Simulation summary

ordered Zr0.5Ti0.5Se2, two-dimensional (2D) nanosheet, -1.6% biaxial strain in its plane by PET-OMat-S (machine-learned potential) -> lowest optical phonon frequency at Γ (imaginary shown as negative) -61.19 cm-1
MnFeNi (space group Imm2), +1.2% biaxial strain in the (001) plane by DFT (PBEsol) (remark: doubtful: the average over energy may be far from the value at the Fermi level itself, and can even change the other way) -> electronic DOS in a window of about ±0.2 eV centered on the Fermi energy 1.491 states/eV per atom